First-principles data

* SmNi4In (space group F-43m): r2SCAN (remark: 4f moments left out) magnetic moment 0.00 μ_B/atom
* TiNb2C2 (space group R-3m, #166): r2SCAN modulus of rigidity 141 GPa, tensile modulus 352 GPa